Calculated properties

Ag2SeS in Cm, no. 8 | r2SCAN meta-GGA | field gradient Vzz (Se) -14.2 ×10²¹ V/m² | field gradient's asymmetry (Se) 0.48 | field gradient Vzz (S) -4.99 ×10²¹ V/m² | field gradient's asymmetry (S) 0.47 | quadrupole coupling size (S) 8.38 MHz | highest NQR line (S) 4.34 MHz
Mg8Pt2Ga in C2/m, no. 12 | r2SCAN meta-GGA | field gradient Vzz (Ga) 4.07 ×10²¹ V/m² | field gradient's asymmetry (Ga) 0.94 | quadrupole coupling size (Ga) 16.8 MHz | highest NQR line (Ga) 9.56 MHz
Ca2Ni3 in Cmce, no. 64 | r2SCAN meta-GGA | shear modulus 33.8 GPa | Young's modulus 88.2 GPa | Poisson ratio 0.31 | density 4.80 g/cm³ | hydrostatic bulk modulus 74.9 GPa | universal anisotropy index 0.33
MgRuPtSn in Pmmm, no. 47 | r2SCAN meta-GGA | volume 16 Å³ per atom
Ti4RuRh3 in P4/mmm, no. 123 | r2SCAN meta-GGA | mean interband ε2 from 800 to 2500 nm 25
NiFe(PO4)2 in P21/m, no. 11 | r²SCAN+U | electron density of states mass 4.4 m_e | effective density of conduction states at 300 K 2.3e+20 per cm³ | distance to the next conduction band of its spin 0.00 eV | hole mass 3.0 m_e | hole density of states mass 6.5 m_e | effective density of valence states at 300 K 4.1e+20 per cm³
TaPd2Ag in P4/mmm | r2SCAN meta-GGA | nearest neighbours (Ta–Pd) 2.77 Å | nearest neighbours (Ag–Ag) 2.87 Å
Ti4Ru3Al in Pmmm, no. 47 | r2SCAN meta-GGA | electrons per atom (filled shells, Ti 3d) 2.8 | band centre from the Fermi level (filled shells, Ti 3d) -2.64 eV | electrons per atom (filled shells, Ru 4d) 7.4 | band centre from the Fermi level (filled shells, Ru 4d) -3.23 eV | electrons per atom (filled shells, Al 3p) 2.5 | band centre from the Fermi level (filled shells, Al 3p) -3.31 eV
CaPd2F8 in C2/m, no. 12 | r2SCAN meta-GGA | mean Bader basin volume (Ca) 12.1 Å³ | mean Bader basin volume (Pd) 12.5 Å³ | mean Bader basin volume (F) 14.9 Å³
CsPbScTe3 in P21/m, no. 11 | r²SCAN+rVV10 | field gradient Vzz (Cs) -6.31 ×10²¹ V/m² | field gradient's asymmetry (Cs) 0.14 | quadrupole coupling size (Cs) 0.523 MHz | highest NQR line (Cs) 0.112 MHz | field gradient Vzz (Pb) -8.19 ×10²¹ V/m² | field gradient's asymmetry (Pb) 0.37
LiTaH4 in P4/mmm, no. 123 | r2SCAN meta-GGA | interband ε2 (3 eV) 6.1 | interband ε2 (5 eV) 6.8
YbMg2Cu9 in P63/mmc, no. 194 | r2SCAN meta-GGA | energy of formation -0.2 eV per atom
Zn2Mn3O8 in P63mc | r²SCAN+U | elastic constant (C11) 343 GPa | elastic constant (C12) 129 GPa | elastic constant (C13) 106 GPa | elastic constant (C33) 208 GPa | elastic constant (C44) 43.1 GPa
YNiZn in Pmma | r2SCAN meta-GGA | nearest neighbours (Ni–Ni) 2.31 Å | nearest neighbours (Ni–Zn) 2.51 Å | nearest neighbours (Y–Ni) 2.77 Å
Sr4AsP2 in I-42d, no. 122 | r²SCAN+rVV10 | elastic constant (C11) 87.5 GPa | elastic constant (C12) 21.5 GPa | elastic constant (C13) 20.7 GPa | elastic constant (C33) 93.0 GPa | elastic constant (C44) 19.3 GPa | elastic constant (C66) 15.7 GPa
Tl3ThCl7 in Cm, no. 8 | r²SCAN+rVV10 | calculated least direct gap with spin-orbit coupling 3.93 eV
VP in Pnma, no. 62 | r2SCAN meta-GGA | field gradient Vzz (V) 3.33 ×10²¹ V/m² | field gradient's asymmetry (V) 0.24 | quadrupole coupling size (V) 4.18 MHz | highest NQR line (V) 0.891 MHz | field gradient Vzz (P) -4.42 ×10²¹ V/m² | field gradient's asymmetry (P) 0.23
YScAu in P-62m, no. 189 | r2SCAN meta-GGA | width of hyperbolic range 0.00 eV | mean interband ε2 from 800 to 2500 nm 35
Fr2NaAmCl6 in Fm-3m | r²SCAN+rVV10 | other spins edge below the valence band top 1.64 eV | other spins edge above the conduction band bottom 2.57 eV
PdPtZn in I4mm | r2SCAN meta-GGA | quadrupole coupling size (Zn) 4.44 MHz | highest NQR line (Zn) 1.33 MHz
Ni2Ir in I4/mmm, no. 139 | r2SCAN meta-GGA | interband ε2 (3 eV) 15 | interband ε2 (5 eV) 5.9
L11 NiCu in R-3m | r²SCAN + SOC | orbital moments (spins along c, Ni) 0.042 μB | orbital moments (spins along a, Ni) 0.032 μB
LaPd6Cu6 in Immm, no. 71 | r2SCAN meta-GGA | states at the Fermi level 0.30 per eV per atom
Na3Tl3CoBr8 in R-3m, no. 166 | r²SCAN+U+rVV10 | mean Bader charge (Na) 0.87 e | mean Bader charge (Tl) 0.67 e | mean Bader charge (Co) 1.16 e | mean Bader charge (Br) -0.73 e